{"formula": "RbInO2", "sg": "R-3m, No. 166", "case": "(10-14) surface", "xc": "r2SCAN+rVV10", "ionization potential [eV]": 4.18}
{"formula": "La3BiO6", "sg": "C2/c, No. 15", "case": "(010) surface", "xc": "r2SCAN", "ionization potential [eV]": 4.75}
{"formula": "HfSe2I2", "sg": "C2/m, No. 12", "case": "(001) surface", "xc": "r2SCAN", "ionization potential [eV]": 5.96}
{"formula": "Sm2Ta3O8S2", "sg": "Pnnm, No. 58", "case": "(011) surface", "xc": "r2SCAN", "remark": "4f levels left out", "ionization potential [eV]": 5.05}